{"formula": "wurtzite AlN", "sg": "P63mc", "case": "Zn on Al's site next to interstitial H, charge -1, spin 1/2, about Cs symmetry", "xc": "r²SCAN on HSE06 geometries", "remark": "this charge is never the stable one", "net spin on all the Al atoms [electrons]": 0.08, "net spin on all the H atoms [electrons]": 0.52, "net spin on all the N atoms [electrons]": 0.40, "net spin on all the Zn atoms [electrons]": 0.00}
{"formula": "α-alumina", "case": "gold replacing aluminum (Au_Al), 0 charge state, S = 1, near-C3 symmetry", "xc": "r²SCAN on HSE06 geometries", "net spin on all the Al atoms [electrons]": 0.00, "net spin on all the Au atoms [electrons]": 0.93, "net spin on all the O atoms [electrons]": 1.07}